Calculated properties

crystal & symmetry & case & functional & remark & result \\
\hline
TiSi & Cmmm & (010) slab, d_slab = 8.2 Å & DFT (PBE) & - & density of states within about 0.2 eV of the Fermi energy 0.847 states/eV per atom \\
CoAg & R-3m & - & WC & - & density of states within about 0.2 eV of the Fermi energy 1.079 states/eV per atom; ⟨v_F⟩ 3.335 10⁵ m/s; near-E_F spin polarization -72.51 %; highest spin moment of any atom 1.770 Bohr magnetons \\
WMoGe2 & - & (10-10) film, about 8 Å thick, with P for the outermost Ge & DFT (PBEsol) & - & density of states within about 0.2 eV of the Fermi energy 0.820 states/eV per atom \\
Au & I4/mmm & - & RPBE & - & density of states within about 0.2 eV of the Fermi energy 0.267 states/eV per atom; ⟨v_F⟩ 14.45 10⁵ m/s \\
WGeSi & Cmcm & (100) slab, d_slab = 9.2 Å & DFT-LDA & doubtful & density of states within about 0.2 eV of the Fermi energy 0.504 states/eV per atom \\
WMoSi4 & C2/m & (100) slab, d_slab = 7.9 Å & DFT (PBE) & - & density of states within about 0.2 eV of the Fermi energy 0.549 states/eV per atom \\
FeCo2Pt & Pmmm & (110) slab, d_slab = 8.4 Å & DFT (PBEsol) & - & density of states within about 0.2 eV of the Fermi energy 0.966 states/eV per atom; near-E_F spin polarization -59.60 %; highest spin moment of any atom 2.813 Bohr magnetons \\
CoNiSi2 & P2_1 & - & DFT (PBE) & - & density of states within about 0.2 eV of the Fermi energy 0.402 states/eV per atom \\